DFT results

Si(111) with one chemisorbed chlorine atom on every atop site, recoil ejection of SiCl from the surface, kick 25° from the outward normal at a random open azimuth to the group SiCl as a whole, which has 3 Si-Si bonds to the surface and whose Si lies 2.06 Å below the highest atom, 1.15 nm² cell at 0 K, one trajectory after a recoil of 9.819 eV by r2SCAN molecular dynamics -> outward normal displacement Δz of SiCl at 11.27 fs 0.55 Å, outward normal displacement Δz of SiCl at 21.69 fs 1.00 Å, outward normal displacement Δz of SiCl at 37.35 fs 1.57 Å, outward normal displacement Δz of SiCl at 54.16 fs 2.07 Å, outward normal displacement Δz of SiCl at 71.31 fs 2.53 Å, outward normal displacement Δz of SiCl at 92.53 fs 3.06 Å
Cl/Si₀.₅Ge₀.₅(100)-(2×1) at a coverage of 1 Cl per dimer atom, recoil ejection of SiCl from the surface, 7.69 eV center-of-mass recoil of SiCl along the outward normal, with its Si atom 2.03 Å below the highest atom and 3 Si-Ge bonds to the substrate, cell area 1.22 nm², T = 0 K, one trajectory by r2SCAN molecular dynamics -> outward normal displacement Δz of SiCl at 125.2 fs 3.57 Å, outward normal displacement Δz of SiCl at 150.55 fs 4.03 Å, outward normal displacement Δz of SiCl at 179.85 fs 4.52 Å